Calculated properties

Q: What does MS0 give for Ba2N6BrF (Pm, #6) (remark: doubtful)?
A: The hole effective mass mh* harmonically averaged over directions is 6.456 m0.

Q: What does PET-OMat-S (machine-learned potential) give for zirconium zinc tin carbide (Zr4ZnSnC2) (P-6m2, #187) (remark: without LO-TO splitting)?
A: The maximum zone-center phonon frequency (no LO-TO splitting) is 549 cm-1.

Q: What does DFT-HSE06 give for Cs2CoSeSF (Cm) (-1% uniaxial strain along [11-20])?
A: The first-shell Co bond distance (max.) is 2.460 angstrom and the average transverse strain is 0.229 %.

Q: What does TASK give for Pb3Nb2O8 (R-3m) (on the lattice of Ba3Nb2O8)?
A: The computed minimum direct energy gap is 4.734 eV.

Task: estimate the r²SCAN+D3(BJ)-ATM result for C8H5ClN4 (P-1, #2) (P = 3 GPa).
Answer: hole effective mass mh* harmonically averaged over directions 1.363 m0

Task: estimate the r²SCAN+SOC result for PdCoO2 delafossite.
Answer: near-Fermi-level density of states (DOS, window half-width ≈ 0.2 eV) 0.123 states/eV per atom

Q: What does TASK give for C6H4FNO (P2_1, #4)?
A: The computed bandgap energy is 0.7 eV.

Task: estimate the DFT-PBEsol result for Sc3CoIn (P63/mmc) (-2.4% uniaxial strain along [1-100]).
Answer: average volume per atom 20 A^3/atom

Q: What does DFT-HSE06 give for cesium lithium zirconium fluoride (CsLiZrF6) (P-31c, #163)?
A: The ΔHf is -3.6 eV atom⁻¹.

Q: What does DFT-PBEsol give for titanium rhodium zinc germanide (TiRh4Zn2Ge) (P4/mmm, #123)?
A: The ΔHf is -0.7 eV atom⁻¹.

Task: estimate the HSE06+D3(BJ) result for C8H4As2 (P21/c) (remark: doubtful).
Answer: computed minimum direct energy gap 1.536 eV

Q: What does PBEsol+U give for Pu3Al intermetallic (P4mm, #99)?
A: The near-Fermi-level density of states (DOS, window half-width ≈ 0.4 eV) is 2.469 states/eV per atom and the largest local magnetic moment (spin contribution) is 3.904 μ_B.